DFT results

According to DD-RSH-CAM, Sc on Zr's site in Pb2ZrTiO6 in R3m (remark: this charge state isn't settled) has a nearest-neighbour Sc–O distance, charge state +3 of 1.99 Å, a distance of the Sc atom from the lattice site, charge +3 of 0.37 Å, a nearest-neighbour Sc–O distance, charge state +2 of 1.95 Å, a distance of the Sc atom from the lattice site, charge +2 of 0.47 Å, a nearest-neighbour Sc–O distance, charge state -1 of 2.02 Å and a distance of the Sc atom from the lattice site, charge -1 of 0.11 Å.
According to DD-RSH-CAM, a Sc atom occupying a Zr lattice site (Sc_Zr) in ordered Hf0.5Zr0.5O2 in P-1, no. 2 (atomically ordered alloy) has a nearest-neighbour Sc–O distance, charge state +2 of 2.00 Å, a distance of the Sc atom from the lattice site, charge +2 of 0.33 Å, a nearest-neighbour Sc–O distance, charge state +1 of 2.06 Å, a distance of the Sc atom from the lattice site, charge +1 of 0.22 Å, a nearest-neighbour Sc–O distance, charge state -1 of 2.06 Å and a distance of the Sc atom from the lattice site, charge -1 of 0.03 Å.